Computed values

MgNY3 (Pm-3m) by r²SCAN => average volume per atom 23.2 Å^3/atom